Calculated properties

amorphous SiO₂ film surface with an areal OH density of 4.1/nm², reaction Mo(CO)6 → Mo(CO)5* + CO, slab cell with a surface area of 1.45 nm² by optB88-vdW//r2SCAN+rVV10 (remark: r2SCAN+rVV10 missed its lab check on barriers; one patch of a glass that a learned potential made; the slab has a lower form) → barrier height measured from the adsorbed state 1.09 eV, saddle-point energy relative to the isolated reactants 0.14 eV